DFT results

DFT-LDA predicts that the Cr₂AlC MAX phase (101̄2) surface in P6₃/mmc (spin-paired calculation) has an E_vac − EF of 4.3 eV.

r²SCAN gives clinopyroxene CaMgSi₂O₆ an E_f of -3.2 eV per atom. Measurements on it find a formation enthalpy of -3206.2 kJ/mol, or -3.323 eV/atom (diopside, 298 K).